Ta(CH₃O)₄* + NH₂* formation from Ta(CH₃O)₄(NH₂)* on the (101̄1) plane of ε-TaN with a terminating N layer
functional: rev-vdW-DF2
Ta-N distance in the transition state (breaking bond): 3.02 Å
magnitude of the transition state's imaginary frequency (rigid slab): 206 cm-1
net Bader charge on the adsorbate in the transition state: -0.76 e
zero-point correction to the forward barrier: -0.06 eV